Calculated properties

- NbHfB₃ in Cmcm: r²SCAN absolute value of the nuclear quadrupole coupling constant of niobium 40.1 MHz, highest zero-field quadrupole resonance frequency of the Nb nuclei 6.67 MHz
- Rh₄NiV₄ in I4/mmm: r²SCAN absolute value of the nuclear quadrupole coupling constant of nickel 1.67 MHz, highest zero-field quadrupole resonance frequency of the Ni nuclei 0.835 MHz, Vzz(Rh) -3.53 ×10²¹ V/m², EFG asymmetry parameter η at the Rh site 0.28
- Na5BaTaP4 in Cc: r2SCAN+rVV10 absolute value of the nuclear quadrupole coupling constant of tantalum 396 MHz, highest zero-field quadrupole resonance frequency of the Ta nuclei 84.6 MHz
- C₇H₁₂ClNO₃S in P-1: r2SCAN+rVV10 absolute value of the nuclear quadrupole coupling constant of sulfur 27.7 MHz, highest zero-field quadrupole resonance frequency of the S nuclei 14.4 MHz, Vzz(Cl) 2.97 ×10²¹ V/m², EFG asymmetry parameter η at the Cl site 0.78, absolute value of the nuclear quadrupole coupling constant of chlorine 5.87 MHz, highest zero-field quadrupole resonance frequency of the Cl nuclei 3.22 MHz